{"formula": "anatase titanium dioxide", "case": "pair made of a substitutional Al impurity at the Ti site and an O-site vacancy, charge +2, spin 1/2, about C1 symmetry, nucleus: Ti with 6 O at 1.82 to 2.11 Å, 2.11 Å from the atom with the most spin", "xc": "HSE", "remark": "the defect's images may have set the spin's place", "atomic p spin population ρp (PAW sphere) [electrons]": -0.003, "d contribution to the site's PAW-sphere spin magnetisation [electrons]": -0.019}
{"formula": "wurtzite gallium nitride", "sg": "P6₃mc", "case": "N-site vacancy, charge +2, spin 1/2, about C3v symmetry, nucleus: N with 4 Ga at 1.89 to 1.98 Å, 1.89 Å from the atom with the most spin, mean of 6 alike", "xc": "HSE", "remark": "this charge is never the stable one", "atomic p spin population ρp (PAW sphere) [electrons]": 0.016}